Computed values

Q: What does PBE+D3 give for aluminium triiodide (AlI3) [No. 14]?
A: The unit-cell parameter a is 9.547 Å, the unit cell dimension b is 6.011 Å, the cell length c is 11.838 Å and the unit-cell angle β is 107.90 deg.

Q: What does HSE06+D3 give for kagome Fe3Sn2 [R-3m]?
A: The volume is 16.4 Å³/atom.